Ba3AlO5 in Pnma by r2SCAN meta-GGA → crystallographic density Dx 5.58 g/cc, decomposition energy ΔEd (compound minus competing phases) 46 meV/atom, energy of cohesion 5.51 eV per atom
ordered ZnSe₀.₂S₀.₈ in I-4m2, #119 by r2SCAN meta-GGA → E_form -1.0 eV per atom
BaMn₂Fe₄O₁₁ in P6₃/mmc, #194 by r2SCAN+U → cell volume per atom 11 A^3/atom
ScPtSi in Pnma, #62 by r2SCAN meta-GGA → E_form -1.3 eV per atom